Calculated properties

Ni at the Σ19 (331)[1-10] symmetric tilt grain boundary in fcc Cu, most stable site, one solute atom per 1.11 nm²
functional: r²SCAN
minimum Ni-Cu distance from the solute: 2.43 angstrom
net Bader charge of the Ni solute: -0.09 e
atomic volume of the Ni solute (Voronoi): 10.9 Å³